Calculated properties

Q: What does DFT (LDA) give for In<sub>2</sub>Al<sub>3</sub>P<sub>2</sub>Sb<sub>3</sub> in R3m?
A: The volume is 27 Å³/atom.